HSE06+D3(BJ) gives a V_S–H complex near the a-SiO2/1L-MoS2 interface (1.5 Å into the monolayer MoS2 from interface 1) (remark: one site in one model) a total spin magnetic moment (q = 0) of 1 Bohr magnetons, a length of the shortest bond formed by the H atom, with Mo, charge state 0 of 1.911 Å, an intrinsic atomic orbital (IAO) partial charge of H in charge state 0 of -0.21 e and a highest Hirshfeld atomic spin density, on Mo, q = 0 of 0.73 Bohr magnetons.

HSE predicts that H at a regular Si–Si bond near the interface of SiO2 on Si0.75Ge0.25(001) held at the Si lattice constant by strain (1.6 Å into the Si0.75Ge0.25 from interface 1) (remark: one site in one model) has a total spin magnetic moment (q = +1) of 0.00 Bohr magnetons, a length of the shortest bond formed by the H atom, with Si, charge state +1 of 1.589 Å and an intrinsic atomic orbital (IAO) partial charge of H in charge state +1 of -0.18 e.

HSE gives an O vacancy with 2 N in place of 2 O beside it near the interface of Al2O3 on Al0.25Ga0.75N(0001) (0.8 Å into the amorphous Al2O3 from interface 1, the Ga face, (0001), of Al0.25Ga0.75N against Al2O3) (remark: one site in one model) a total spin magnetic moment (q = +2) of 0.00 Bohr magnetons.

HSE gives a near-interface V_O plus H for Al2O3 on In-terminated InAs(001) (0.4 Å into the amorphous Al2O3 from interface 1, the upper cation-terminated (001) face of InAs against Al2O3) (remark: one site in one model) a total spin magnetic moment (q = 0) of 1 Bohr magnetons, a length of the shortest bond formed by the H atom, with Al, charge state 0 of 1.680 Å, an intrinsic atomic orbital (IAO) partial charge of H in charge state 0 of -0.24 e and a highest Hirshfeld atomic spin density, on In, q = 0 of 0.36 Bohr magnetons.

HSE predicts that Zn substituting for Si near the a-SiO2/a-InGaZnO4 interface (1.1 Å into the amorphous SiO2 from interface 1, at a site bonded to 4 O) (remark: one site in one model) has a total spin magnetic moment (q = 0) of 0.00 Bohr magnetons, a length of the shortest bond formed by the Zn atom, with O, charge state 0 of 1.847 Å and an intrinsic atomic orbital (IAO) partial charge of Zn in charge state 0 of 1.52 e.

HSE predicts that C_i near the interface of nitrided SiO2 with polar-face 4H-SiC (5.6 Å into the amorphous SiO2 from interface 2, the C face, (000-1), of 4H-SiC against nitrided SiO2, bonded to 2 O + 1 Si at charge +2, bonded to 1 O + 2 Si at charge -2) (remark: one site in one model) has a total spin magnetic moment (q = +1) of 1 Bohr magnetons, a length of the shortest bond formed by the C atom, with O, charge state +1 of 1.330 Å, an intrinsic atomic orbital (IAO) partial charge of C in charge state +1 of 0.03 e and a highest Hirshfeld atomic spin density, on C, q = +1 of 0.55 Bohr magnetons.

HSE gives Al substituting for In near the a-Al2O3/a-In3GaZn2O8 interface (3.1 Å into the amorphous In3GaZn2O8 from interface 1, at a site bonded to 4 O) (remark: one site in one model) a total spin magnetic moment (q = 0) of 0.00 Bohr magnetons, a length of the shortest bond formed by the Al atom, with O, charge state 0 of 1.752 Å and an intrinsic atomic orbital (IAO) partial charge of Al in charge state 0 of 1.29 e.

HSE gives a regular O atom (as a self-trapping site) near the interface of amorphous HfO2 on amorphous SiO2 (1.1 Å into the amorphous HfO2 from interface 1, at a site bonded to 2 Hf) (remark: one site in one model) a total spin magnetic moment (q = 0) of 0.00 Bohr magnetons.

HSE predicts that interstitial H near the interface of Si3N4 on the polar faces of GaN (5.0 Å into the amorphous Si3N4 from interface 1, the Ga face, (0001), of GaN against Si3N4, bonded to 1 N at charge +1, bonded to 1 Si at charge -1) (remark: one site in one model) has a total spin magnetic moment (q = 0) of 1 Bohr magnetons, a length of the shortest bond formed by the H atom, with Si, charge state 0 of 1.510 Å, an intrinsic atomic orbital (IAO) partial charge of H in charge state 0 of -0.20 e and a highest Hirshfeld atomic spin density, on N, q = 0 of 0.62 Bohr magnetons.

HSE06+D3(BJ) gives a V_O–N complex near the a-Al2O3/1L-MoS2 interface (1.5 Å into the amorphous Al2O3 from interface 1) (remark: one site in one model) a total spin magnetic moment (q = -1) of 0.00 Bohr magnetons, a length of the shortest bond formed by the N atom, with Al, charge state -1 of 1.793 Å and an intrinsic atomic orbital (IAO) partial charge of N in charge state -1 of -1.19 e.

HSE predicts that interstitial H near the interface of SiO2 on relaxed Si0.5Ge0.5(001) (8.6 Å into the Si0.5Ge0.5 from interface 1, bonded to 2 Si at charge +1, bonded to 1 Si at charge -1) (remark: one site in one model) has a total spin magnetic moment (q = +1) of 0.00 Bohr magnetons, a length of the shortest bond formed by the H atom, with Si, charge state +1 of 1.601 Å and an intrinsic atomic orbital (IAO) partial charge of H in charge state +1 of -0.14 e.

HSE gives an O vacancy near the interface of amorphous Al2O3 on the (001) surface of bixbyite In2O3 (2.5 Å into the bixbyite In2O3 from interface 2, at a site bonded to 4 In) (remark: one site in one model) a total spin magnetic moment (q = +1) of 1 Bohr magnetons, a minimum In–In distance across the vacancy (q = +1) of 3.37 Å and a highest Hirshfeld atomic spin density, on In, q = +1 of 0.16 Bohr magnetons.